titanium monoxide (P42/mmc, #131), external pressure of 10 GPa | DFT-LDA | unit cell dimension a 3.060 Å | c 4.799 Å | ρ 4.721 g/cm^3 | avg. NN distance r_NN 1.944 Å; vs experiment: TiO (phase not stated) at ambient pressure: density 4.958 g/cm³ (298 K)
AlB5N4P2 (P3m1, #156) | PBE+D3(BJ) | cell volume per atom 10.9 A^3/atom
ordered Si0.25Ge0.75 (P3m1, #156) | SevenNet-l3i5 (machine-learned potential) | E_f 0.02 eV per atom
WVO4 (Cmmm, #65) | DFT (PBE) | E_f -2.15 eV per atom